Task: estimate the VASP (PBEsol with hybrid band edges) result for Al/Ge co-doped 4H-SiC (N_Al = 10^20.5 cm⁻³, N_Ge = 10^19.8 cm⁻³, T_growth = 2200 °C, anion share = 0.9) (remark: in holes, at the solubility limit).
Answer: log10 of the doping limit per cm³ 18.02

Q: What does VASP (PBEsol) give for GaSe, doped with 10^17.55 cm⁻³ Be, grown at 800 °C with anion share 1 (remark: in holes, at the solubility limit)?
A: The log10 of the doping limit per cm³ is 17.55.

Task: estimate the DFT code (r2SCAN) result for WS₂ containing 10^20.3 Nb atoms/cm³, grown at 1100 °C and anion richness 0.85 (0 = anion-poor, 1 = anion-rich) (remark: in holes, at the solubility limit).
Answer: log10 of the doping limit per cm³ 20.87

Q: What does our DFT code (r2SCAN) give for CuInSe₂ containing 10^18 Zn atoms/cm³, grown at 600 °C, anion richness 0.9 (0 = anion-poor, 1 = anion-rich) and copper share 0.8 (remark: in holes, at the solubility limit)?
A: The log10 of the doping limit per cm³ is 21.07.

Q: What does HSE (25% exact exchange in Si, 33% in Ge) defect energies with mass action give for 800 °C-grown Ge with 10^20.22/cm³ Ga doping (remark: in holes, at the solubility limit)?
A: The log10 of the doping limit per cm³ is 20.64.

Task: estimate the DFT code (r2SCAN) result for Be-doped cubic BN (10^18.5 cm⁻³) grown at 850 °C with an anion share of 1 (remark: in holes, at the solubility limit).
Answer: log10 of the doping limit per cm³ 17.01

Q: What does VASP (PBEsol with hybrid band edges) give for a crystal of ZnTe with phosphorus doping of 10^17.25 per cm³, thermally annealed at 400 °C following 930 °C growth at anion share 0.75 under hydrogen at 10^0 bar (remark: in holes, at the solubility limit)?
A: The log10 of the doping limit per cm³ is 18.78.

Task: estimate the VASP (PBEsol with hybrid band edges) result for aluminum-doped 4H-SiC with a doping concentration of 10^18.3 cm⁻³, annealed at 1200 °C after growth at 1700 °C, an anion share of 1 and a hydrogen pressure of 10^−1 bar (remark: hydrogen from H2 or its compound with the anion, whichever gives it the lower chemical potential; in holes, at the solubility limit).
Answer: log10 of the doping limit per cm³ 17.19

Q: What does VASP (PBEsol) give for ZnTe containing 10^16.89 N atoms/cm³, grown at 1000 °C and anion richness 0.31 (0 = anion-poor, 1 = anion-rich) (remark: in holes, at the solubility limit)?
A: The log10 of the doping limit per cm³ is 18.70.

Task: estimate the VASP (PBEsol) result for BP, doped with 10^19 cm⁻³ Be, grown at 1100 °C with anion share 0.5 and 10^−1 bar of hydrogen, annealed at 600 °C (remark: in holes, at the solubility limit).
Answer: log10 of the doping limit per cm³ 19.55

Task: estimate the DFT code (r2SCAN) result for InSe containing 10^17.45 Cd atoms/cm³, grown at 650 °C and anion richness 0.8 (0 = anion-poor, 1 = anion-rich) (remark: in holes, at the solubility limit).
Answer: log10 of the doping limit per cm³ 17.85

Task: estimate the VASP (PBEsol with hybrid band edges) result for ZnTe containing 10^19.25 As atoms/cm³, grown at 1000 °C and anion richness 0.35 (0 = anion-poor, 1 = anion-rich) (remark: in holes, at the solubility limit).
Answer: log10 of the doping limit per cm³ 19.44

Task: estimate the VASP (PBEsol with hybrid band edges) result for AlAs containing 10^19.83 Be atoms/cm³, grown at 875 °C and anion richness 0.6 (0 = anion-poor, 1 = anion-rich) (remark: in holes, at the solubility limit).
Answer: log10 of the doping limit per cm³ 18.52

Task: estimate the VASP (PBEsol with hybrid band edges) result for a crystal of GaAs with zinc doping of 10^17.85 per cm³, thermally annealed at 400 °C following 720 °C growth at anion share 0.38 under hydrogen at 10^−1 bar (remark: in holes, at the solubility limit).
Answer: log10 of the doping limit per cm³ 19.55

Task: estimate the VASP (PBEsol) result for AlSb containing 10^20.1 Hg atoms/cm³, grown at 900 °C and anion richness 0.95 (0 = anion-poor, 1 = anion-rich) (remark: in holes, at the solubility limit).
Answer: log10 of the doping limit per cm³ 20.03

Q: What does HSE (33% exact exchange) defect energies in mass action give for CdTe containing 10^17.4 Ag atoms/cm³, grown at 300 °C and anion richness 0.8 (0 = anion-poor, 1 = anion-rich) (remark: in holes, at the solubility limit)?
A: The log10 of the doping limit per cm³ is 16.43.

Q: What does VASP (PBEsol with hybrid band edges) give for WSe₂ containing 10^20.65 Nb atoms/cm³, grown at 1100 °C and anion richness 0.76 (0 = anion-poor, 1 = anion-rich) (remark: in holes, at the solubility limit)?
A: The log10 of the doping limit per cm³ is 20.83.

Task: estimate the DFT code (r2SCAN) result for a solid solution of 25 mol% WS₂ in MoS₂, Ta-doped at a level of 10^18.5 cm⁻³, grown under hydrogen (10^−4 bar, 1100 °C, anion share 0.6) and thermally annealed at 675 °C (remark: hydrogen from H2 or its compound with the anion, whichever gives it the lower chemical potential; in holes, at the solubility limit).
Answer: log10 of the doping limit per cm³ 20.86

Task: estimate the VASP (PBEsol) result for a solid solution of 25 mol% AlAs in GaAs, Be-doped at a level of 10^18.35 cm⁻³, grown under hydrogen (10^−1 bar, 400 °C, anion share 1) and thermally annealed at 400 °C (remark: in holes, at the solubility limit).
Answer: log10 of the doping limit per cm³ 19.62

Q: What does VASP (PBEsol) give for 900 °C-grown Si with 10^19.8/cm³ B doping (remark: in holes, at the solubility limit)?
A: The log10 of the doping limit per cm³ is 19.70.

Q: What does VASP (PBEsol) give for Si/O co-doped GaSb (Si: 10^16.5 cm⁻³, O: 10^17.5 cm⁻³, growth temperature: 700 °C, anion share: 0.5) (remark: in holes, at the solubility limit)?
A: The log10 of the doping limit per cm³ is 19.55.

Task: estimate the DFT code (r2SCAN) result for 10^19.75 cm⁻³ Ga-doped Si after growth at 1200 °C in 10^−1 bar of hydrogen followed by an anneal at 300 °C (remark: in holes, at the solubility limit).
Answer: log10 of the doping limit per cm³ 20.51

Q: What does VASP (PBEsol with hybrid band edges) give for a solid solution of 40 mol% AlSb in GaSb, Ge-doped at a level of 10^19.33 cm⁻³, grown under hydrogen (10^−3 bar, 450 °C, anion share 0) and thermally annealed at 350 °C (remark: in holes, at the solubility limit)?
A: The log10 of the doping limit per cm³ is 19.51.

Q: What does VASP (PBEsol with hybrid band edges) give for a solid solution of 40 mol% BAs in BP, Be-doped at a level of 10^16.8 cm⁻³, grown under hydrogen (10^−3 bar, 900 °C, anion share 0) and thermally annealed at 575 °C (remark: in holes, at the solubility limit)?
A: The log10 of the doping limit per cm³ is 18.50.